Computed values

Formula, System, Theory, Remark, Ga 2p BE shift vs. mean Ga BE of the defect-free film [eV]
InGaZnO4 in a low-density amorphous state at 5.53 g/cm³, "Ga atom (neighbours O at 1.84, 1.85 and 1.89 Å; H at 1.58 Å; nearest metal Zn at 3.01 Å; 1.58 Å from the defect) at an O vacancy holding one H (charge -1; as H on metal; the missing O was bonded to 2 In and 1 Ga; nearest metals Ga at 2.0 Å, In at 2.6 Å, In at 2.9 Å, Ga at 2.9 Å and Zn at 3.3 Å)", HSE06 ΔSCF on r²SCAN geometries, "not checked against measurements; a learned potential made the glass; metals trap two of the electrons, and in HSE06 such forms are almost never as stable as charge +1; without the cell's charged background, about 0.2 eV higher per unit of positive charge", -0.36